| Compound | Space group | System | Method | Result |
|---|---|---|---|---|
| Li1 O4 Sc1 Zn2 | I-42m, tetragonal | - | MACE-MPA-0 (machine-learned potential) | mean atomic volume 12 A^3/atom |
| ordered MgS₀.₅Te₀.₅ | Pmn2₁, orthorhombic | at 1.5 GPa | MS1 | computed min. direct gap 2.710 eV |